Simulation summary

Boltzmann equation in r²SCAN run on Cu2SiTe2Se (space group Cmc21) finished: share of the lattice thermal conductivity that is tunnelling between modes at 300 K by the Boltzmann equation in r2SCAN = 1.92 %, ratio of the best direction's lattice thermal conductivity to the worst's at 300 K by the Boltzmann equation in r2SCAN = 1.07, lattice thermal conductivity in its worst direction at 300 K by the Boltzmann equation in r2SCAN = 4.82 W/(m K), mean width of the phonons, as a share of their frequency, at 300 K by the Boltzmann equation in r2SCAN = 1.48 %, mean lattice thermal conductivity at 300 K by the Boltzmann equation in r2SCAN = 4.97 W/(m K)
Boltzmann equation in r²SCAN run on beta-Li3TaO4 (space group C2/c) finished: share of the lattice thermal conductivity that is tunnelling between modes at 300 K by the Boltzmann equation in r2SCAN = 22.74 %, ratio of the best direction's lattice thermal conductivity to the worst's at 300 K by the Boltzmann equation in r2SCAN = 1.08, lattice thermal conductivity in its worst direction at 300 K by the Boltzmann equation in r2SCAN = 2.87 W/(m K), mean width of the phonons, as a share of their frequency, in r2SCAN at 300 K = 4.3 %, mean lattice thermal conductivity at 300 K by the Boltzmann equation in r2SCAN = 2.95 W/(m K)
Boltzmann equation in r²SCAN+rVV10 run on In3AsSe3 (space group Cm) finished: share of the lattice thermal conductivity that is tunnelling between modes at 300 K by the Boltzmann equation in r2SCAN = 2.99 %, ratio of the best direction's lattice thermal conductivity to the worst's at 300 K by the Boltzmann equation in r2SCAN = 2.35, lattice thermal conductivity in its worst direction at 300 K by the Boltzmann equation in r2SCAN = 1.47 W/(m K), mean width of the phonons, as a share of their frequency, at 300 K by the Boltzmann equation in r2SCAN = 1.90 %, mean lattice thermal conductivity in r2SCAN with dispersion forces at 300 K = 2.3 W/(m K)
Boltzmann equation in r²SCAN+rVV10 run on CuAu3Ga3AlTe8 (space group P2) finished: share of the lattice thermal conductivity that is tunnelling between modes at 300 K by the Boltzmann equation in r2SCAN = 16.57 %, ratio of the best direction's lattice thermal conductivity to the worst's at 300 K by the Boltzmann equation in r2SCAN = 3.74, lattice thermal conductivity in its worst direction at 300 K by the Boltzmann equation in r2SCAN = 0.25 W/(m K), mean width of the phonons, as a share of their frequency, at 300 K by the Boltzmann equation in r2SCAN = 7.47 %, mean lattice thermal conductivity at 300 K by the Boltzmann equation in r2SCAN = 0.63 W/(m K)
Boltzmann equation in r²SCAN+rVV10 run on ZnSnN2 (space group Pmc21) finished: share of the lattice thermal conductivity that is tunnelling between modes at 300 K by the Boltzmann equation in r2SCAN = 0.16 %, ratio of the best direction's lattice thermal conductivity to the worst's at 300 K by the Boltzmann equation in r2SCAN = 1.32, lattice thermal conductivity in its worst direction at 300 K by the Boltzmann equation in r2SCAN = 49.03 W/(m K), mean width of the phonons, as a share of their frequency, at 300 K by the Boltzmann equation in r2SCAN = 0.37 %, mean lattice thermal conductivity in r2SCAN with dispersion forces at 300 K = 56.2 W/(m K)
Boltzmann equation in r²SCAN run on 4H-GaN finished: share of the lattice thermal conductivity that is tunnelling between modes at 300 K by the Boltzmann equation in r2SCAN = 0.09 %, ratio of the best direction's lattice thermal conductivity to the worst's at 300 K by the Boltzmann equation in r2SCAN = 1.16, lattice thermal conductivity in its worst direction at 300 K by the Boltzmann equation in r2SCAN = 158.23 W/(m K), mean width of the phonons, as a share of their frequency, at 300 K by the Boltzmann equation in r2SCAN = 0.16 %, mean lattice thermal conductivity in r2SCAN at 300 K = 175.1 W/(m K) [expt.: GaN (phase not stated): thermal conductivity = 2.3 W/(cm K) (single crystal, freestanding bulk, low dislocation density)]
Boltzmann equation in r²SCAN+rVV10 run on CuAuAs2Te2 (space group P21/c) finished: share of the lattice thermal conductivity that is tunnelling between modes at 300 K by the Boltzmann equation in r2SCAN = 6.40 %, ratio of the best direction's lattice thermal conductivity to the worst's at 300 K by the Boltzmann equation in r2SCAN = 2.25, lattice thermal conductivity in its worst direction at 300 K by the Boltzmann equation in r2SCAN = 0.96 W/(m K), mean width of the phonons, as a share of their frequency, at 300 K by the Boltzmann equation in r2SCAN = 1.68 %, mean lattice thermal conductivity at 300 K by the Boltzmann equation in r2SCAN = 1.63 W/(m K)
Boltzmann equation in r²SCAN+rVV10 run on MgHgCd2S4 (space group I-42m) finished: share of the lattice thermal conductivity that is tunnelling between modes at 300 K by the Boltzmann equation in r2SCAN = 5.27 %, ratio of the best direction's lattice thermal conductivity to the worst's at 300 K by the Boltzmann equation in r2SCAN = 1.28, lattice thermal conductivity in its worst direction at 300 K by the Boltzmann equation in r2SCAN = 1.64 W/(m K), mean width of the phonons, as a share of their frequency, at 300 K by the Boltzmann equation in r2SCAN = 1.91 %, mean lattice thermal conductivity at 300 K by the Boltzmann equation in r2SCAN = 1.95 W/(m K)